| Crystal | Space group | Case | Theory | Remark | E_surf [J m-2] | observed |
|---|---|---|---|---|---|---|
| hexagonal sodium antimonide | - | (101̄0) face, 13.9 Å film | DFT (LDA) | doubtful: it includes the strain energy of another functional's geometry | 0.68 | - |
| A-type yttrium oxide | P3̄m1, No. 164 | (112̄0) face, 7.3 Å film | DFT (PBE) | - | 1.34 | Y2O3 (cubic, Ia-3): mean surface energy 1.66 J/m² (surface enthalpy) |
| YAgTe₂ | P4̄2₁m, No. 113 | (100) face, 10.4 Å film | MACE-MPA-0 (machine-learned potential) | - | 0.39 | - |
| W | Im-3m | (110) surface, 11.2 Å film | DFT (PBEsol) | - | 3.58 | W (Im-3m): mean surface energy 2.9 J/m² |